crystal  space group  functional  electron density of states mass [m_e]  effective density of conduction states at 300 K [per cm³]  distance to the next conduction band [eV]  hole mass [m_e]  hole density of states mass [m_e]  effective density of valence states at 300 K [per cm³]
Cs2UO2F4  C2/m  r2SCAN  36  5.4e+21  0.32  18  13  1.2e+21